| formula | space group | system | theory | remark | result |
|---|---|---|---|---|---|
| Pb2SnSiAs4 | I-42m | - | PBEsol | - | density of states within about 0.2 eV of the Fermi level 0.456 states/eV per atom |
| Hf3Zr3GeSi2 | P-62m | - | PBEsol | doubtful | density of states within about 0.2 eV of the Fermi level 0.588 states/eV per atom |
| MnP-type ZrTe | - | +1.5% shear, axes [010] and [001] | r²SCAN | - | density of states within about 0.2 eV of the Fermi level 0.391 states/eV per atom; energy relative to the unstrained cell 0.866 meV/atom; shear stress 0.743 GPa |
| CoWP2 | P6_3/mmc | - | LDA | - | density of states within about 0.2 eV of the Fermi level 0.461 states/eV per atom |
| Ru3Cu2Co2 | C2/m | with the lattice vectors of Ru3Rh2Co2 | PBEsol | - | density of states within about 0.2 eV of the Fermi level 1.184 states/eV per atom; spin polarisation near the Fermi level -18.82 %; largest spin moment on one atom 1.381 μB |
| Sr3Ni2O5 | Immm | - | PBEsol | - | density of states within about 0.2 eV of the Fermi level 0.544 states/eV per atom; spin polarisation near the Fermi level -56.76 %; largest spin moment on one atom 0.315 μB |
| TaB3 | R-3m | - | LDA | - | density of states within about 0.2 eV of the Fermi level 0.083 states/eV per atom |
| FeCo4Pd2Pt3 | Pmm2 | 10 GPa | r²SCAN | - | density of states within about 0.2 eV of the Fermi level 0.689 states/eV per atom; spin polarisation near the Fermi level -55.22 %; largest spin moment on one atom 3.176 μB |
| Au2GaPb2 | Cmc2_1 | - | rev-vdW-DF2 | - | density of states within about 0.2 eV of the Fermi level 0.309 states/eV per atom |
| Ti3SeTe5 | P3m1 | +3% shear strain between [1-100] and [11-20] | LDA | - | density of states within about 0.2 eV of the Fermi level 0.485 states/eV per atom |
| NpAu2Ge2 | I4/mmm | [100] axis strained uniaxially by +0.75% | HSE06 | not the ground state; doubtful: the cells may be in different spin or electronic states, so their differences needn't come from the stated change | density of states within about 0.2 eV of the Fermi level 0.199 states/eV per atom; spin polarisation near the Fermi level 2.03 %; largest spin moment on one atom 3.896 μB; energy relative to the unstrained cell -124.4 meV/atom; uniaxial stress, positive in tension 0.648 GPa |
| 1T-SiTe2 | P-3m1 | [11-20] axis strained uniaxially by -1.5% | rVV10 | - | density of states within about 0.2 eV of the Fermi level 0.519 states/eV per atom; mean Fermi velocity 5.066 10⁵ m/s; energy relative to the unstrained cell 0.848 meV/atom; uniaxial stress, positive in tension -0.721 GPa |